DFT results

Ba2RuFeO6 (Fm-3m), S substituting for O, 1 in 24
functional: r²SCAN
remark: not the ground state
electronic DOS in a window of about ±0.4 eV centered on the Fermi energy: 0.177 states/eV per atom
spin polarisation near the Fermi level: 37.63 %
maximum local spin moment: 3.918 μ_B

LaZn<sub>5</sub>Ga<sub>2</sub> (Immm), Sn dopant on a Ga site, 1/8 substitution
functional: HSE12s
electronic DOS in a window of about ±0.4 eV centered on the Fermi energy: 0.228 states/eV per atom

Mn4Fe7RhSi4 (P-43m)
functional: r²SCAN
remark: doubtful
electronic DOS in a window of about ±0.4 eV centered on the Fermi energy: 0.657 states/eV per atom
spin polarisation near the Fermi level: 86.23 %
maximum local spin moment: 2.872 μ_B

Ca<sub>2</sub>Au<sub>9</sub>Sn (C2/m), Cd dopant on an Au site (6-fold site), 1/27 substitution
functional: PBEsol
remark: doubtful: the cells may differ in a second way, such as a distortion that only some of them made, so their differences needn't come from the stated change
electronic DOS in a window of about ±0.4 eV centered on the Fermi energy: 0.372 states/eV per atom

Ta<sub>2</sub>V<sub>3</sub>Ni (R-3m), neutral Ni monovacancy, periodic cell with 24 atoms
functional: HISS
electronic DOS in a window of about ±0.4 eV centered on the Fermi energy: 0.782 states/eV per atom

Ti<sub>2</sub>PdSiGe (Pmc2<sub>1</sub>)
functional: LDA
electronic DOS in a window of about ±0.4 eV centered on the Fermi energy: 0.632 states/eV per atom
excess enthalpy over a mechanical mixture of P4/mbm Ti<sub>2</sub>PdSi<sub>2</sub> and P4/mbm Ti<sub>2</sub>PdGe<sub>2</sub>: 2.710 meV/atom

MgB (R-3m)
functional: v2-sregTM
electronic DOS in a window of about ±0.4 eV centered on the Fermi energy: 0.223 states/eV per atom

Sr<sub>5</sub>PtAg<sub>2</sub> (C2/c)
functional: r²SCAN
electronic DOS in a window of about ±0.4 eV centered on the Fermi energy: 0.571 states/eV per atom

Co2CuAl3 (P4/mmm), Mn substituting for Cu, 1 in 4
functional: r²SCAN
electronic DOS in a window of about ±0.4 eV centered on the Fermi energy: 0.423 states/eV per atom

Sc<sub>4</sub>C<sub>2</sub>Bi (R-3m), Cd dopant on a Bi site, 1/4 substitution
functional: HSE06
electronic DOS in a window of about ±0.4 eV centered on the Fermi energy: 0.434 states/eV per atom

β-MoGe<sub>2</sub> (I4/mmm), Pb dopant on a Mo site, 1/9 substitution
functional: LDA (VWN)
electronic DOS in a window of about ±0.4 eV centered on the Fermi energy: 0.335 states/eV per atom

LaY2Al9 (C2/m), neutral Al vacancy (site 3 of 3), 36-atom cell
functional: optB88-vdW
electronic DOS in a window of about ±0.4 eV centered on the Fermi energy: 0.510 states/eV per atom

Y<sub>3</sub>Cu<sub>2</sub>Au (P4/mmm)
functional: vdW-DF2
electronic DOS in a window of about ±0.4 eV centered on the Fermi energy: 0.798 states/eV per atom

Co<sub>3</sub>Si (P6<sub>3</sub>/mmc)
functional: optB88-vdW
electronic DOS in a window of about ±0.4 eV centered on the Fermi energy: 1.290 states/eV per atom

TiTa5Pt2 (P-4m2)
functional: SCAN+rVV10
electronic DOS in a window of about ±0.4 eV centered on the Fermi energy: 0.762 states/eV per atom

Sc<sub>6</sub>CuTe<sub>2</sub> (P-62m), I dopant on a Te site, 1/6 substitution
functional: r2SCAN+SOC
electronic DOS in a window of about ±0.4 eV centered on the Fermi energy: 0.972 states/eV per atom